Computed values

MnTi3(PO4)6 (R3)
functional: r2SCAN+U
net moment: 0.1 μB per atom

EuY3(PO4)4 (Cm)
functional: r²SCAN
energy above hull: 3 meV/atom
cohesive energy: 6.28 eV/atom
density: 4.56 g/cm³

Nb10Si6C (P-31m)
functional: r²SCAN
volume: 15 Å³ per atom

Sr2Ag5Ga2 (P4/mmm)
functional: r²SCAN
states at the Fermi level per eV per atom of its element (Sr 4d): 0.51
states at the Fermi level per eV per atom of its element (Ag 4d): 0.046
states at the Fermi level per eV per atom of its element (Ga 4s): 0.066
states at the Fermi level per eV per atom of its element (Ga 4p): 0.63

La2AlSi2 (P4/mbm)
functional: r²SCAN
interband ε2 (3 eV): 16
interband ε2 (5 eV): 8.9

CrSnTaO6 (P-31c)
functional: HSE
sizes of the largest moments within atomic spheres (Cr): 2.53 μB

NbVFe2 (P4/mmm)
functional: r²SCAN
states at the Fermi level per eV per atom of its element (Nb 4d): 0.72
states at the Fermi level per eV per atom of its element (V 3d): 0.52
states at the Fermi level per eV per atom of its element (Fe 3d): 0.65

Ba4CeZr3O12 (Im-3m)
functional: r²SCAN
distance to the next valence band: 0.00 eV

CaCeO2Te (I4mm)
functional: r²SCAN
electron density of states mass: 33 m_e
effective density of conduction states at 300 K: 4.7e+21 per cm³
distance to the next conduction band: 0.00 eV
hole mass: 0.70 m_e
hole density of states mass: 5.7 m_e
effective density of valence states at 300 K: 3.4e+20 per cm³

Ca2Pt4Ge3Bi (P-4m2)
functional: r²SCAN
colour CIELAB (L*): 79
colour CIELAB (a*): -1
colour CIELAB (b*): 17
colour CIELAB (C*): 17

Ag5GaSn (C2/c)
functional: r²SCAN
electrons per atom (filled shells, Ag 4d): 9.8
band centre from the Fermi level (filled shells, Ag 4d): -5.20 eV
electrons per atom (filled shells, Ga 4s): 1.5
band centre from the Fermi level (filled shells, Ga 4s): -6.44 eV
electrons per atom (filled shells, Ga 4p): 2.5
band centre from the Fermi level (filled shells, Ga 4p): -3.39 eV

InSbS (Cm)
functional: r2SCAN+rVV10
bulk over shear modulus: 1.71
longitudinal sound speed: 3.40 km/s
transverse sound speed: 1.95 km/s
mean sound speed: 2.17 km/s
Debye temperature: 213 K
minimum lattice thermal conductivity: 0.44 W/(m K)

Y3MgAgAu2In2 (Amm2)
functional: r²SCAN
states at the Fermi level per eV per atom of its element (Y 4d): 0.78
states at the Fermi level per eV per atom of its element (Ag 4d): 0.037
states at the Fermi level per eV per atom of its element (Au 5d): 0.062
states at the Fermi level per eV per atom of its element (In 5s): 0.032
states at the Fermi level per eV per atom of its element (In 5p): 0.42

GaSnO(BO3) (Pnma)
functional: r2SCAN + spin-orbit coupling
r2SCAN gap with the coupling: 3.41 eV

Y8PtZn2 (C2/m)
functional: r²SCAN
plasma frequency: 2.02 eV
rms Fermi velocity: 2.41 ×10⁵ m/s
resistivity times mean free path: 31.4 ×10⁻¹⁶ Ω m²
lowest plasma frequency: 1.90 eV
highest plasma frequency: 2.19 eV
resistivity times mean free path along best axis: 27.3 ×10⁻¹⁶ Ω m²

HfCo4Rh (F-43m)
functional: r²SCAN
net moment: 1.2 μB per atom

Sr2Bi2O5 (Pnma)
functional: r²SCAN
electron density of states mass: 1.8 m_e
effective density of conduction states at 300 K: 6e+19 per cm³
distance to the next conduction band: 0.00 eV
hole mass: 1.3 m_e
hole density of states mass: 3.3 m_e
effective density of valence states at 300 K: 1.5e+20 per cm³

CaLa2RuO6 (P21/c)
functional: r2SCAN shifted to the HSE06 gap
theoretical onset above band gap: 0.04 eV
onset of direct absorption at 10 per μm: 2.05 eV
direct absorption at 589 nm: 21 per μm
efficiency of an ideal solar cell 0.5 μm thick by direct absorption: 10.7 %

Nb3Mn8Si (P3m1)
functional: r²SCAN
plasma frequency: 1.17 eV
rms Fermi velocity: 0.94 ×10⁵ m/s
resistivity times mean free path: 36.7 ×10⁻¹⁶ Ω m²
lowest plasma frequency: 1.16 eV
highest plasma frequency: 1.19 eV
resistivity times mean free path along best axis: 34.1 ×10⁻¹⁶ Ω m²

ordered GdOI0.5Cl0.5 (P4mm)
functional: r2SCAN+rVV10 shifted to the HSE06 gap
refractive index at 589 nm (across c): 2.13
refractive index at 589 nm (along c): 2.06

La2InTe (Pmmm)
functional: r2SCAN+rVV10
electrons per atom (filled shells, La 5d): 2.1
band centre from the Fermi level (filled shells, La 5d): -1.84 eV
electrons per atom (filled shells, La 4f): 0.1
band centre from the Fermi level (filled shells, La 4f): -1.63 eV
electrons per atom (filled shells, In 5s): 1.3
band centre from the Fermi level (filled shells, In 5s): -4.95 eV

C24H26O6S2 (P-1)
functional: r2SCAN+rVV10
volume: 10 Å³ per atom

Na2SrPbCl6 (R3)
functional: r2SCAN+rVV10
energy above hull: 50 meV/atom
cohesive energy: 3.65 eV/atom
density: 3.31 g/cm³
formation energy with spin-orbit coupling: -2.096 eV/atom

Rb5O2Cl2 (C2/m)
functional: r2SCAN+rVV10
volume: 30 Å³ per atom